formula	space group	system	theory	remark	calculated band gap [eV]
monoclinic KAsF6 (001)	C2/m	12.6 Å thick	HSE12	-	9.04
monoclinic CaY3Bi4 (010)	P2/c	8.8 Å thick	optB88-vdW	-	0.00
orthorhombic Zr3FeN (110)	Cmcm	9.3 Å thick	HSE06 hybrid DFT	-	0.00
orthorhombic Au3InBi2	Cmcm	-	r2SCAN meta-GGA	-	0.00
tetragonal Ni8Cu (110)	I4/mmm	20.8 Å thick	DFT (PBEsol)	-	0.00
monoclinic Cd5S2SeTe2 (010)	Cm	8.7 Å thick	HISS+SOC	-	2.50
tetragonal Pb3GeTe12	I4/mmm	-	SG4	-	0.00
AgIn5	-	(010)-cut slab, approx. thickness 13 Å, Cd instead of the outermost In	HSE06 hybrid DFT	-	0.00
tetragonal LaAu2Zn2 (100)	I4/mmm	6.1 Å thick	HSE06 hybrid DFT	-	0.00
tetragonal LaInOSe2 (100)	P4/nmm	6.1 Å thick	HLE17	-	1.02
orthorhombic NbMoW2	Imm2	-	HSE06 hybrid DFT	-	0.00
monoclinic HfZr3Pt4Al2Bi2	C2	-	vdW-DF	-	0.94
orthorhombic HgP2 (100)	Pna21	14.7 Å thick	DFT (PBEsol)	-	1.22
orthorhombic SrNbO3 (001)	Pnma	11.3 Å thick	r²SCAN+D3(BJ)-ATM	-	0.00
tetragonal CrRh (110)	P4/mmm	5.5 Å thick	HISS	-	0.00
hexagonal RbZnP	P-6m2	-	HSE06 hybrid DFT	-	1.36
tetragonal NpCl4	I41/amd	-	HSE06 hybrid DFT	doubtful	2.43
tetragonal TiPd2 (001)	I4/mmm	17.2 Å thick	HISS	-	0.00
half-Heusler MgPdSb	F-43m	(110) surface, 15.5 Å film	DFT-LDA	-	0.00
LiSnS2	R-3m	(10-10) surface, 6.5 Å film	TASK	-	0.00
monoclinic TaNb2W8 (001)	C2/m	13.7 Å thick	HSE06 hybrid DFT	-	0.00
orthorhombic Zr2PdSi2 (100)	Immm	5.7 Å thick	HSE06 hybrid DFT	-	0.00
rhombohedral CdAlSbSe (11-20)	R3m	19.5 Å thick	HSE12s	-	1.60
tetragonal TaRuRhGa (100)	I-4m2	6.2 Å thick	TM	-	0.00